{"formula": "gas-phase reaction AlBr3(NH2Me) → AlBr3 + MeNH2", "xc": "a collision-limit estimate on ωB97M(2)//PBE0-D3(BJ)", "remark": "not checked against measurements", "log10(k∞,max/s⁻¹) at 200 °C": -0.6, "log10(k∞,max/s⁻¹) at 300 °C": 2.7, "log10(k∞,max/s⁻¹) at 400 °C": 5.0}
{"formula": "gas-phase reaction MoMeCl5 → MoCl5 + Me", "xc": "a collision-limit estimate on ωB97M(2)//PBE0-D3(BJ)", "remark": "not checked against measurements", "log10(k∞,max/s⁻¹) at 200 °C": 11.5, "log10(k∞,max/s⁻¹) at 300 °C": 12.6}
{"formula": "the gas-phase reaction ZnH(NH2) → Zn(NH2) + H", "xc": "a collision-limit estimate on r2SCAN-D4//PBE0-D3(BJ)", "remark": "not checked against measurements", "log10(k∞,max/s⁻¹) at 200 °C": -20.3, "log10(k∞,max/s⁻¹) at 300 °C": -13.9, "log10(k∞,max/s⁻¹) at 400 °C": -9.4}
{"formula": "gas-phase reaction Ni(CO)3(PMe3) → Ni(CO)3 + PMe3", "xc": "a collision-limit estimate on ωB97M-V//PBE0-D3(BJ)", "remark": "not checked against measurements; unsure, as CCSD(T) disagrees", "log10(k∞,max/s⁻¹) at 200 °C": 4.8, "log10(k∞,max/s⁻¹) at 300 °C": 7.2, "log10(k∞,max/s⁻¹) at 400 °C": 9.0}
{"formula": "gas-phase reaction Ga(tfac) → Ga + tfac", "case": "tfac: trifluoroacetylacetonato", "xc": "a collision-limit estimate on CCSD(T)//PBE0-D3(BJ)", "remark": "not checked against measurements", "log10(k∞,max/s⁻¹) at 200 °C": -29.6, "log10(k∞,max/s⁻¹) at 300 °C": -21.5, "log10(k∞,max/s⁻¹) at 400 °C": -15.7}
{"formula": "gas-phase reaction AgCl(thf) → AgCl + THF", "case": "thf: tetrahydrofuran", "xc": "a collision-limit estimate on ωB97M-V//PBE0-D3(BJ)", "remark": "not checked against measurements", "log10(k∞,max/s⁻¹) at 200 °C": 7.4, "log10(k∞,max/s⁻¹) at 300 °C": 9.1, "log10(k∞,max/s⁻¹) at 400 °C": 10.4}
{"formula": "gas-phase reaction ZrHCl3 → ZrHCl2 + Cl", "xc": "a collision-limit estimate on ωB97M-V//PBE0-D3(BJ)", "remark": "not checked against measurements", "log10(k∞,max/s⁻¹) at 200 °C": -37.2, "log10(k∞,max/s⁻¹) at 300 °C": -27.7, "log10(k∞,max/s⁻¹) at 400 °C": -21.0}
{"formula": "the gas-phase reaction Ta(NtBu)F3 → Ta(NtBu)F2 + F", "xc": "a collision-limit estimate on ωB97M(2)//PBE0-D3(BJ)", "remark": "not checked against measurements", "log10(k∞,max/s⁻¹) at 200 °C": -49.9, "log10(k∞,max/s⁻¹) at 300 °C": -38.0, "log10(k∞,max/s⁻¹) at 400 °C": -29.6}
{"formula": "gas-phase reaction B(SiH3)3 → B(SiH3)2 + SiH3", "xc": "a collision-limit estimate on PBE0-D3(BJ)", "remark": "not checked against measurements", "log10(k∞,max/s⁻¹) at 200 °C": -18.7, "log10(k∞,max/s⁻¹) at 300 °C": -12.3, "log10(k∞,max/s⁻¹) at 400 °C": -7.9}
{"formula": "gas-phase reaction InBr3(OH2) → InBr3 + H2O", "xc": "a collision-limit estimate on CCSD(T)//PBE0-D3(BJ)", "remark": "not checked against measurements", "log10(k∞,max/s⁻¹) at 200 °C": 8.7, "log10(k∞,max/s⁻¹) at 300 °C": 10.0, "log10(k∞,max/s⁻¹) at 400 °C": 10.9}
{"formula": "the gas-phase reaction BH2(NHtBu) → BH2 + NHtBu", "xc": "a collision-limit estimate on PBE0-D3(BJ)", "remark": "not checked against measurements", "log10(k∞,max/s⁻¹) at 200 °C": -42.5, "log10(k∞,max/s⁻¹) at 300 °C": -31.6, "log10(k∞,max/s⁻¹) at 400 °C": -24.0}
{"formula": "gas-phase reaction Sn(nBu)Cl3 → SnCl3 + nBu", "xc": "a collision-limit estimate on ωB97M-V//PBE0-D3(BJ)", "remark": "not checked against measurements", "log10(k∞,max/s⁻¹) at 200 °C": -10.8, "log10(k∞,max/s⁻¹) at 300 °C": -5.4, "log10(k∞,max/s⁻¹) at 400 °C": -1.6}
{"formula": "gas-phase reaction BH2(OMe) → BH2 + OMe", "xc": "a collision-limit estimate on r2SCAN-D4//PBE0-D3(BJ)", "remark": "not checked against measurements", "log10(k∞,max/s⁻¹) at 200 °C": -42.6, "log10(k∞,max/s⁻¹) at 300 °C": -32.0, "log10(k∞,max/s⁻¹) at 400 °C": -24.5}
{"formula": "gas-phase reaction CH3I → CH3 + I", "xc": "a collision-limit estimate on ωB97M-V//PBE0-D3(BJ)", "remark": "not checked against measurements", "log10(k∞,max/s⁻¹) at 200 °C": -8.5, "log10(k∞,max/s⁻¹) at 300 °C": -4.1, "log10(k∞,max/s⁻¹) at 400 °C": -1.0}
{"formula": "gas-phase reaction ZrCl(OiPr)3 → Zr(OiPr)3 + Cl", "xc": "a collision-limit estimate on r2SCAN-D4//PBE0-D3(BJ)", "remark": "not checked against measurements", "log10(k∞,max/s⁻¹) at 200 °C": -37.7, "log10(k∞,max/s⁻¹) at 300 °C": -28.0, "log10(k∞,max/s⁻¹) at 400 °C": -21.1}
{"formula": "gas-phase reaction AlMe2(iPr) → AlMe2 + iPr", "xc": "a collision-limit estimate on PBE0-D3(BJ)", "remark": "not checked against measurements", "log10(k∞,max/s⁻¹) at 200 °C": -12.2, "log10(k∞,max/s⁻¹) at 300 °C": -6.8, "log10(k∞,max/s⁻¹) at 400 °C": -3.0}
{"formula": "gas-phase reaction Zr(OtBu)4 → Zr(OtBu)3 + OtBu", "xc": "a collision-limit estimate on r2SCAN-D4//PBE0-D3(BJ)", "remark": "not checked against measurements", "log10(k∞,max/s⁻¹) at 200 °C": -31.0, "log10(k∞,max/s⁻¹) at 300 °C": -22.1, "log10(k∞,max/s⁻¹) at 400 °C": -15.9}
{"formula": "the gas-phase reaction CoI(CO)4 → CoI(CO)3 + CO", "xc": "a collision-limit estimate on r2SCAN-D4//PBE0-D3(BJ)", "remark": "not checked against measurements; a ground state's spin is unsure", "log10(k∞,max/s⁻¹) at 200 °C": 9.2, "log10(k∞,max/s⁻¹) at 300 °C": 10.9, "log10(k∞,max/s⁻¹) at 400 °C": 12.1}
{"formula": "gas-phase reaction SnCl2(py) → SnCl2 + pyridine", "case": "py: pyridine", "xc": "a collision-limit estimate on ωB97M(2)//PBE0-D3(BJ)", "remark": "not checked against measurements", "log10(k∞,max/s⁻¹) at 200 °C": 7.1, "log10(k∞,max/s⁻¹) at 300 °C": 9.1, "log10(k∞,max/s⁻¹) at 400 °C": 10.4}
{"formula": "gas-phase reaction ZnMe(NHiPr) → ZnMe + NHiPr", "xc": "a collision-limit estimate on CCSD(T)//PBE0-D3(BJ)", "remark": "not checked against measurements", "log10(k∞,max/s⁻¹) at 200 °C": -20.0, "log10(k∞,max/s⁻¹) at 300 °C": -13.3, "log10(k∞,max/s⁻¹) at 400 °C": -8.6}
{"formula": "gas-phase reaction W(NtBu)2(OEt)2 → W(NtBu)2(OEt) + OEt", "xc": "a collision-limit estimate on ωB97M-V//PBE0-D3(BJ)", "remark": "not checked against measurements", "log10(k∞,max/s⁻¹) at 200 °C": -24.0, "log10(k∞,max/s⁻¹) at 300 °C": -16.0, "log10(k∞,max/s⁻¹) at 400 °C": -10.4}
{"formula": "gas-phase reaction PtCl2(PMe3)2 → PtCl2(PMe3) + PMe3", "xc": "a collision-limit estimate on PBE0-D3(BJ)", "remark": "not checked against measurements", "log10(k∞,max/s⁻¹) at 200 °C": -4.2, "log10(k∞,max/s⁻¹) at 300 °C": -0.1, "log10(k∞,max/s⁻¹) at 400 °C": 2.8}
{"formula": "gas-phase reaction Ru(C6H6)(cod) → Ru(C6H6) + cod", "case": "cod: 1,5-cyclooctadiene", "xc": "a collision-limit estimate on ωB97M-V//PBE0-D3(BJ)", "remark": "not checked against measurements; unsure, as CCSD(T) disagrees", "log10(k∞,max/s⁻¹) at 200 °C": -16.6, "log10(k∞,max/s⁻¹) at 300 °C": -10.1, "log10(k∞,max/s⁻¹) at 400 °C": -5.5}
{"formula": "gas-phase reaction Zr(NMe2)3(dmae) → Zr(NMe2)3 + dmae", "case": "dmae: 2-dimethylaminoethoxo", "xc": "a collision-limit estimate on r2SCAN-D4//PBE0-D3(BJ)", "remark": "not checked against measurements", "log10(k∞,max/s⁻¹) at 200 °C": -30.2, "log10(k∞,max/s⁻¹) at 300 °C": -21.3, "log10(k∞,max/s⁻¹) at 400 °C": -15.0}
{"formula": "gas-phase reaction [ZnCl(OEt)]2 → 2 ZnCl(OEt)", "xc": "a collision-limit estimate on ωB97M-V//PBE0-D3(BJ)", "remark": "not checked against measurements", "log10(k∞,max/s⁻¹) at 200 °C": -1.3, "log10(k∞,max/s⁻¹) at 300 °C": 2.4, "log10(k∞,max/s⁻¹) at 400 °C": 5.0}
{"formula": "gas-phase reaction GaCl2(NC4H8) → GaCl2 + NC4H8", "case": "NC4H8: pyrrolidino", "xc": "a collision-limit estimate on CCSD(T)//PBE0-D3(BJ)", "remark": "not checked against measurements", "log10(k∞,max/s⁻¹) at 200 °C": -15.5, "log10(k∞,max/s⁻¹) at 300 °C": -9.3, "log10(k∞,max/s⁻¹) at 400 °C": -5.0}
{"formula": "gas-phase reaction Zn(tBu)Cl → ZnCl + tBu", "xc": "a collision-limit estimate on ωB97M(2)//PBE0-D3(BJ)", "remark": "not checked against measurements", "log10(k∞,max/s⁻¹) at 200 °C": -9.9, "log10(k∞,max/s⁻¹) at 300 °C": -4.8, "log10(k∞,max/s⁻¹) at 400 °C": -1.2}
{"formula": "gas-phase reaction Cu(OEt) → Cu + OEt", "xc": "a collision-limit estimate on r2SCAN-D4//PBE0-D3(BJ)", "remark": "not checked against measurements", "log10(k∞,max/s⁻¹) at 200 °C": -10.8, "log10(k∞,max/s⁻¹) at 300 °C": -6.0, "log10(k∞,max/s⁻¹) at 400 °C": -2.7}
{"formula": "the gas-phase reaction ZrF4 → ZrF3 + F", "xc": "a collision-limit estimate on ωB97M(2)//PBE0-D3(BJ)", "remark": "not checked against measurements", "log10(k∞,max/s⁻¹) at 200 °C": -53.9, "log10(k∞,max/s⁻¹) at 300 °C": -41.5, "log10(k∞,max/s⁻¹) at 400 °C": -32.8}
{"formula": "gas-phase reaction [Sc(OiPr)3]2 → 2 Sc(OiPr)3", "xc": "a collision-limit estimate on ωB97M(2)//PBE0-D3(BJ)", "remark": "not checked against measurements", "log10(k∞,max/s⁻¹) at 200 °C": -9.0, "log10(k∞,max/s⁻¹) at 300 °C": -3.3, "log10(k∞,max/s⁻¹) at 400 °C": 0.6}
{"formula": "gas-phase reaction AlMe2(NHEt) → AlMe2 + NHEt", "xc": "a collision-limit estimate on CCSD(T)//PBE0-D3(BJ)", "remark": "not checked against measurements", "log10(k∞,max/s⁻¹) at 200 °C": -28.5, "log10(k∞,max/s⁻¹) at 300 °C": -20.2, "log10(k∞,max/s⁻¹) at 400 °C": -14.4}
{"formula": "gas-phase reaction ZrEt3 → ZrEt2 + Et", "xc": "a collision-limit estimate on ωB97M-V//PBE0-D3(BJ)", "remark": "not checked against measurements; a ground state's spin is unsure", "log10(k∞,max/s⁻¹) at 200 °C": -12.2, "log10(k∞,max/s⁻¹) at 300 °C": -6.9, "log10(k∞,max/s⁻¹) at 400 °C": -3.1}